Simulation summary

When a neutral Y vacancy (site 1 of 2) in Y2VAsO8 [I-4m2] (36-atom cell) is calculated with BEEF-vdW, the net μ_spin per cell is 3.001 μ_B and the largest local magnetic moment (spin contribution) is 0.412 μ_B. We ran PBEsol on a Sb substitutional on Se (SbSe) (site 4 of 4) in trigonal Cd3SSe2 [P3m1] (dopant: Sb, 8.33%) and found that its theoretical E_LUMO − E_HOMO is 0.000 eV.